bare InP(110), surface In atom (bonded to 3 P, and to S of the adsorbate; 0.4 Å below the adsorbate-free surface's top heavy atom) beside intact adsorbed EtSH, coverage 0.68 per nm² | r²SCAN+rVV10 | r(In-P) 2.54 Å | In–S bond length to the adsorbate 2.73 Å